| crystal | space group | system | functional | remark | result | experiment |
|---|---|---|---|---|---|---|
| BeGaNO | Pca2_1 | - | HSE06 | - | heat of formation -1.54 eV per atom | - |
| DyKTe2(10-11) surface | R-3m | - | r2SCAN | - | E_surf 0.44 J m-2 | - |
| CF5MnO3Sr2 | P2_1/c | - | r2SCAN+U | - | mean free path at which the normalized cumulative κph reaches 0.5 at 300 K in r²SCAN+U BTE calculations 8.2 nm; r2SCAN+U BTE 4ph share of heat-carrying phonon scattering at T = 300 K 14.8 % | - |
| scheelite-type BiF4Li | - | - | PBE0 | - | calculated electronic band gap 6.99 eV | - |
| ordered MgTe0.5Se0.5 | R3m | - | AMSET without the carriers' screening of phonons (r2SCAN's bands fitted to HSE06's, with spin-orbit coupling) | - | relative contribution of polar optical phonons to hole scattering in the pure crystal at 600 K 87 %; best-to-worst-axis S²σ ratio at 600 K from AMSET, at the hole concentration that maximises the best-axis S²σ 110.1; doping-optimised p-type AMSET power factor along the most favourable axis at 600 K 6.4 μW/(cm K²); AMSET-predicted p-type electrical conductivity at a carrier density of 10¹⁹ cm⁻³ and T = 600 K 15 S/cm; hole mobility at p = 10¹⁹ cm⁻³ and 600 K (AMSET) 10 cm² V⁻¹ s⁻¹ | - |
| PtSrZn | Pnma | - | G₀W₀@r2SCAN | - | τe at 2 eV (G₀W₀) 4.9 fs; inelastic mean free path of electrons at 2 eV from one-shot GW 2.6 nm; inelastic mean free path of electrons at 5 eV from one-shot GW 0.7 nm; G0W0 quasiparticle lifetime of holes 2 eV below the Fermi level 12.7 fs; hole IMFP at 2 eV (G0W0) 3.1 nm | - |
| IrZr4 | I4/m | - | r2SCAN | - | heat of formation -0.40 eV per atom | - |
| BrPSr2 | R-3m | - | r2SCAN+rVV10 | - | mass per unit volume 3.79 g/cm^3; energy relative to competing phases -57 meV atom⁻¹; cohesive energy of the solid 4.06 eV per atom | - |
| Ba3Sn2(100) surface | P4/mbm | - | r2SCAN+rVV10 | - | WF 2.28 eV | - |
| scheelite SrWO4 | I41/a | - | r2SCAN | - | heat of formation -2.89 eV per atom | formation enthalpy = -2.8243 eV/atom (298 K) |
| ordered Mg0.75Hg0.25Te | P-43m | - | HSEsol | without LO-TO splitting | top zone-centre optical mode 271 cm-1 | - |
| Be2MgP2 | P-3m1 | - | r2SCAN+rVV10 | - | mass per unit volume 2.44 g/cm^3; energy relative to competing phases -89 meV atom⁻¹; cohesive energy of the solid 3.92 eV per atom | - |
| Co2GaZr2 | Immm | - | r2SCAN, quasi-harmonic to first order | - | αV/3 at 300 K (r2SCAN) 9.32 10⁻⁶/K; average linear thermal expansion coefficient from 300 to 1000 K calculated with r2SCAN 9.7 10⁻⁶/K; r2SCAN-calculated mean Grüneisen constant at 300 K 1.56; αV BT (300 K, r²SCAN) 3.88 MPa/K | - |
| GdGaO3 | Pnma | - | HSE06, on the structure from r2SCAN | - | ε_inf 4.17 | - |
| Al2Ir3Ti(0001) surface | P-3m1 | - | r2SCAN | - | WF 4.78 eV | - |
| Hg3S2Se | Cc | - | vdW-DF-cx | - | mass per unit volume 7.68 g/cm^3; energy relative to competing phases 27 meV atom⁻¹; DOS at EF 0.01 per eV per atom | - |
| FeO6SbSr2(100) surface | P2_1/c | - | r2SCAN+U | - | E_surf 1.41 J m-2 | - |
| As16S17 | P2 | - | r2SCAN+rVV10 | - | mass per unit volume 3.37 g/cm^3; energy relative to competing phases 26 meV atom⁻¹; cohesive energy of the solid 3.21 eV per atom | - |
| magnesium orthotellurate | R-3 | temperature: 300 | Boltzmann equation in PET-MAD, on a structure that the potential relaxed and DFT didn't | - | κC/(κP + κC) at 300 K (phonon BTE, ML potential) 7.87 %; fraction of the scattering of heat-carrying phonons arising from four-phonon (4ph) processes at 300 K in a Boltzmann transport calculation with a machine learning interatomic potential (MLIP) 5.7 %; phonon mean free path at which the normalized cumulative κL reaches 0.5 (BTE with an MLFF, T = 300 K) 36.0 nm; lattice thermal conductivity κa at 300 K (Boltzmann transport, ML potential) 8.04 W/(m·K); lattice thermal conductivity κb at 300 K from BTE calculations with an ML potential 8.04 W/(m·K); phonon thermal conductivity along the c axis at 300 K from the BTE with an ML potential 7.17 W/(m·K) | - |
| ordered CuAlTe1.5Se0.5 | C2 | - | HSE06 | - | calculated minimum direct energy gap 2.03 eV | - |
| Ge2Pd | Pnnm | - | linear response in PBEsol | - | electron-phonon coupling constant 0.439 | - |
| Na2S2Zn | Ibam | - | r2SCAN's bands fitted to HSE06's (with spin-orbit coupling) | - | bandgap of the input band structure (HSE06 with SOC) 3.48 eV | - |
| MnO3Zr | R-3 | - | r2SCAN with independent particles and HSE06's gap, at 589 nm | - | double refraction at 589 nm (if that is longer than the direct-gap wavelength) 0.086; real part of the refractive index at 589 nm (provided the direct gap exceeds the photon energy) 2.09 | - |
| C2LuTa | R-3m | - | r2SCAN | - | mass per unit volume 12.68 g/cm^3; energy relative to competing phases -97 meV atom⁻¹; cohesive energy of the solid 7.63 eV per atom; DOS at EF 0.13 per eV per atom | - |